Calculated properties

According to HSE06 (partly with r2SCAN force constants) + T-matrix and Boltzmann transport, Cr on the Ga site in zinc-blende gallium phosphide in F-43m, #216 (1 × 10^20 defects per cm^3, each with charge -1 and 4 unpaired electrons, no phonon scattering by free carriers) (remark: the same calculation in r2SCAN missed its lab check on dopants that give free carriers; the defect's scattering is probably a little low; leaves out scattering by the defect's spin or reorientation; rough, as its electronic state depends on the k-points) has a relative reduction in κph (300 K) of 74 % and a 300 K thermal resistivity rise due to defects of 25 m K/kW.
At the r2SCAN + T-matrix and Boltzmann transport level, C on the Be site in wurtzite beryllium oxide in P6_3mc, #186 (q = -2, C relaxed into a vacancy–C_i-like complex, phonon–electron scattering omitted, n_def = 1 × 10^20 cm^-3, directional avg.) (remark: this method missed its lab check on dopants that give free carriers; the defect's scattering is probably a little low) shows a relative reduction in κph (300 K) of 66 % and a 300 K thermal resistivity rise due to defects of 5.4 m K/kW.
At the PBEsol (partly with r2SCAN force constants) + T-matrix and Boltzmann transport level, an interstitial Mg atom in cassiterite (tin dioxide) (+2 charge state, 1 × 10²⁰ defects per cm³, excluding scattering by free carriers, isotropic average) (remark: the same calculation in r2SCAN missed its lab check on dopants that give free carriers; the defect's scattering is probably a little low) shows a relative reduction in κph (300 K) of 31 % and a 300 K thermal resistivity rise due to defects of 12 m K/kW.
According to HSE06 (partly with r2SCAN force constants) + T-matrix and Boltzmann transport, an interstitial Co atom in cubic boron arsenide in F-43m, #216 (1 × 10^20 defects per cm^3, each with charge +1 and 2 unpaired electrons, no phonon scattering by free carriers) (remark: the same calculation in r2SCAN missed its lab check on dopants that give free carriers; leaves out scattering by the defect's spin or reorientation; from a small supercell, whose images affect the defect strongly) has a relative reduction in κph (300 K) of 90 % and a 300 K thermal resistivity rise due to defects of 5.7 m K/kW.